First-principles data

GGA-PBEsol predicts that a neutral H interstitial (H_i) in Zn2Cd4Se5Te [Cm] (36-atom cell, from the pure elements) has a ΔEf of 1.89 eV.

GGA-PBEsol gives Pt3Rh5(110) surface [P4/mmm] (9.6 Å film) a work function of 5.44 eV.

MVS gives a 2D slab of MoSSe [Pnnm] (2 layers) a CBM depth below vacuum of 4.20 eV.

r²SCAN+SOC gives MoWNb [I4mm] a density of states within about 0.2 eV of the Fermi energy of 0.395 states/eV per atom and a mean carrier speed at the Fermi energy of 7.882 10⁵ m/s.